## intermetallic Mn₂Fe₅ (space group P-1), (100) surface, 8.7 Å thin film
HSE12s results
electronic density of states near the Fermi level (within about 0.2 eV): 0.282 states/eV per atom
DOS spin polarization near EF: 5.22 %
largest local spin magnetic moment μ_spin: 4.394 μ_B

## intermetallic Ta₂MoCo₉ (space group P-3m1), (0001) surface, 12.4 Å thin film
HSE06 results
remark: doubtful: it includes the strain energy of another functional's geometry
surface energy: 3.02 J m⁻²